Simulation summary

formula  space group  theory  density [g/cm³]  energy above competing phases [meV/atom]  cohesive energy [eV/atom]
potassium gallium hydride  No. 62  r2SCAN  2.11  -51  2.43